{"compound": "CsRbAu2O4", "space_group": "Amm2, No. 38", "system": "P = 3 GPa", "method": "HSE06", "longest distance from Cs to its first shell of neighbours [Å]": 2.951, "change in volume [%]": -12.82}
{"compound": "CsH2N", "space_group": "Cm, No. 8", "system": "+2% (100) biaxial strain", "method": "r²SCAN", "longest distance from Cs to its first shell of neighbours [Å]": 3.614, "strain normal to the (100) plane [%]": -1.957}